Calculated properties

Task: estimate the r2SCAN+rVV10 result for Y3Bi2Te (Immm).
Answer: reflectance (λ = 450 nm) 38 %, reflectance (λ = 550 nm) 37 %, reflectance (λ = 633 nm) 35 % and reflectance (λ = 650 nm) 34 %

Q: What does r2SCAN+U give for K2Ni2Mo3O12 (P21/c)?
A: The average QTAIM atomic volume of K is 20.3 Å^3, the average QTAIM atomic volume of Ni is 8.8 Å^3, the average QTAIM atomic volume of Mo is 10.6 Å^3 and the average QTAIM atomic volume of O is 16.1 Å^3.

Task: estimate the r2SCAN+rVV10 result for C4H18N2O9P2 (P-1).
Answer: electron DOS mass m_de 1.0 m_0, effective density of states in the conduction band at 300 K 2.5e+19 cm^-3, energy offset of the second conduction band from the first 1.13 eV, hole effective mass m_p* 12 m_0, density of states effective mass of holes 8.7 m_0 and hole effective density of states (Nv) at 300 K 6.4e+20 cm^-3

Task: estimate the r2SCAN+rVV10 result for PtAlTe4 (C2/m).
Answer: unscreened intraband plasma energy 3.14 eV, smallest principal Drude plasma energy ħω_p 2.57 eV, lowest plasmon energy ħω_pl 17.92 eV, fraction of incident sunlight absorbed by an opaque specimen 48 %, light transmittance τ_v of a 10 nm layer 21 % and hyperbolic window width 0.00 eV

Q: What does r2SCAN+rVV10 shifted to the HSE06 gap give for In2S5 (C2/c)?
A: The b-axis refractive index at 589 nm is 2.66, the real part of the refractive index at 589 nm with the electric field 49° off the a axis is 2.84 and the principal index of refraction at λ = 589 nm with vibration direction 39° from c is 3.01.

Q: What does r2SCAN+rVV10 give for CsRbMgBr4 (P2_1/m)?
A: The nearest-neighbour Mg–Br distance is 2.46 Å, the nearest-neighbour Rb–Br distance is 3.42 Å and the nearest-neighbour Cs–Br distance is 3.58 Å.

Q: What does DFT-r2SCAN give for Li4SnRuO6 (C2)?
A: The calculated band gap is 0.50 eV.

Task: estimate the r2SCAN+rVV10 result for Tl5BrF4 (C2/m).
Answer: electron DOS mass m_de 0.55 m_0, effective density of states in the conduction band at 300 K 1e+19 cm^-3, energy offset of the second conduction band from the first 1.40 eV, hole effective mass m_p* 0.87 m_0, density of states effective mass of holes 0.94 m_0 and hole effective density of states (Nv) at 300 K 2.3e+19 cm^-3

Q: What does r2SCAN+rVV10 give for ZrGeTeSe3 (Cmc2_1)?
A: The K/μ is 1.56, the longitudinal elastic wave velocity (v_l) is 3.05 km/s, the transverse acoustic velocity is 1.79 km/s, the mean acoustic wave velocity is 1.99 km/s, the Debye temperature θ_D is 197 K and the theoretical minimum κ_L is 0.41 W/(m K).

Q: What does DFT-r2SCAN give for ScAl3C3 (P63/mmc)?
A: The K/μ is 1.18, the longitudinal elastic wave velocity (v_l) is 10.7 km/s, the transverse acoustic velocity is 6.74 km/s, the mean acoustic wave velocity is 7.41 km/s, the Debye temperature θ_D is 976 K and the theoretical minimum κ_L is 2.6 W/(m K).

Task: estimate the r2SCAN+rVV10 result for ZrF4·3H2O (P-1).
Answer: C45 8.6 GPa, C46 1.4 GPa and C56 1.5 GPa

Q: What does DFT-r2SCAN give for Sc3RuGa2AlGe2 (Amm2)?
A: The bulk modulus B_0 is 110 GPa.

Q: What does DFT-r2SCAN give for Sr3Fe2Cu2As4 (P2/c)?
A: The Sr 4d PDOS at E_F (states/eV/Sr atom) is 0.10, the Fe 3d PDOS at E_F (states/eV/Fe atom) is 0.48, the Cu 3d PDOS at E_F (states/eV/Cu atom) is 0.054, the As 4s PDOS at E_F (states/eV/As atom) is 0.003 and the As 4p PDOS at E_F (states/eV/As atom) is 0.080.

Q: What does DFT-r2SCAN give for Mn2Ni3P (R-3m)?
A: The real dielectric function ε_1(633 nm) is 2.4 and the imaginary part of the dielectric function at 633 nm is 24.

Q: What does DFT-r2SCAN give for CoNiP (Pnma)?
A: The EFG V_zz (Co) is -2.02 ×10²¹ V/m², the EFG asymmetry parameter η at the Co site is 0.01, the Co quadrupolar coupling magnitude is 20.5 MHz, the highest NQR transition frequency for Co is 4.39 MHz, the EFG V_zz (Ni) is 1.18 ×10²¹ V/m² and the EFG asymmetry parameter η at the Ni site is 0.73.

Task: estimate the DFT-r2SCAN result for K3PO3S (P2_1/m).
Answer: electron DOS mass m_de 0.45 m_0, effective density of states in the conduction band at 300 K 7.5e+18 cm^-3, energy offset of the second conduction band from the first 1.02 eV, hole effective mass m_p* 14 m_0, density of states effective mass of holes 15 m_0 and hole effective density of states (Nv) at 300 K 1.5e+21 cm^-3

Task: estimate the DFT-r2SCAN result for Mg2Ag7InSb2 (Cmmm).
Answer: imaginary part of the dielectric constant due to interband transitions at 3 eV 13 and imaginary part of the dielectric constant due to interband transitions at 5 eV 4.8

Q: What does DFT-r2SCAN give for eta-carbide-type Zr3Zn3O?
A: The bulk modulus −V(∂P/∂V) is 135 GPa.

Q: What does DFT-r2SCAN give for Rb2NaNbOF5 (I4mm)?
A: The formation enthalpy is -3.09 eV per atom.

Q: What does DFT-r2SCAN give for HfZrRh4Zn2 (P4/mmm)?
A: The bulk modulus B_0 is 196 GPa.

Q: What does DFT-r2SCAN give for ScMoO4Cl (C2/m)?
A: The Mo quadrupolar coupling magnitude is 0.731 MHz, the highest NQR transition frequency for Mo is 0.206 MHz, the EFG V_zz (Cl) is -5.48 ×10²¹ V/m², the EFG asymmetry parameter η at the Cl site is 0.50, the Cl quadrupolar coupling magnitude is 10.8 MHz and the highest NQR transition frequency for Cl is 5.64 MHz.

Task: estimate the r2SCAN+rVV10 result for C32H26O2 (P-1).
Answer: mean Bader charge on carbon atoms 0.03 e, mean Bader charge on hydrogen atoms 0.05 e and mean Bader charge on oxygen atoms -1.16 e

Q: What does DFT-r2SCAN give for YNi2Si (Pnma)?
A: The imaginary part of the dielectric constant due to interband transitions at 0.5 eV is 43, the imaginary part of the dielectric constant due to interband transitions at 0.75 eV is 37, the imaginary part of the dielectric constant due to interband transitions at 1 eV is 31, the imaginary part of the dielectric constant due to interband transitions at 1.25 eV is 35, the imaginary part of the dielectric constant due to interband transitions at 1.5 eV is 31 and the imaginary part of the dielectric constant due to interband transitions at 2 eV is 22.

Q: What does r2SCAN+U give for Y2AlVO6 (P21/c)?
A: The E(VB) − E(VB−1) in the spin channel of the valence-band maximum is 0.00 eV.

Q: What does r2SCAN+rVV10 give for AgNb2Se4 (P3m1)?
A: The shear elastic modulus is 26.0 GPa, the Young's modulus is 67.6 GPa, the Poisson's ratio σ is 0.30, the calculated density is 6.79 g cm⁻³, the bulk modulus −V(∂P/∂V) is 56.0 GPa and the A^U is 3.2.

Q: What does r2SCAN+rVV10 give for Sr4BiTe3 (Pm-3m)?
A: The real dielectric function ε_1(633 nm) is 4.3 and the imaginary part of the dielectric function at 633 nm is 0.55.

Task: estimate the DFT-r2SCAN result for Hf3C2N (P-3m1).
Answer: absorption cross section per unit volume of a small sphere in water from 400 to 700 nm 17 μm²/μm³ and absorption cross section per unit volume of a small sphere in water from 700 to 1350 nm 14 μm²/μm³

Task: estimate the DFT-r2SCAN result for Fe8N3 (C2).
Answer: calculated band gap 0.00 eV

Task: estimate the DFT-r2SCAN result for Zr6Os7Al16 (Fm-3m).
Answer: density of states at the Fermi level with spin-orbit coupling 0.51 per eV per atom and cohesive energy including spin-orbit coupling 5.66 eV per atom

Task: estimate the DFT-r2SCAN result for Ba3Al (Cmcm).
Answer: bulk modulus B_0 11 GPa

Q: What does r2SCAN+rVV10 give for Tl2NbOCl5 (I4mm)?
A: The energy above the convex hull is 29 meV per atom, the cohesive energy (E_coh) is 3.96 eV per atom, the calculated density is 5.07 g cm⁻³ and the formation energy per atom including spin-orbit coupling is -1.591 eV per atom.

Q: What does r2SCAN+U+rVV10 give for AgMnF4·4H2O (P2_1/m)?
A: The energy above the convex hull is 7 meV per atom and the calculated density is 3.06 g cm⁻³.